Crystal  Symmetry  System  Theory  Remark  Highest phonon wavenumber at q = 0 (without LO–TO splitting) [cm-1]
orthorhombic Pt2Mo  Immm  uniaxial ε_[100] = -1.5%, ε_⊥ = 0  PBEsol  without LO-TO splitting  194
cubic PtNi  Pm-3m  -  HISS  without LO-TO splitting  235
trigonal Co2SrP2  P3_221  -  SevenNet-l3i5 (machine-learned potential)  without LO-TO splitting  387
Zr2Ag3  P4/nmm  +2% biaxial strain in the (100) plane, other dimensions held  PBEsol  without LO-TO splitting  205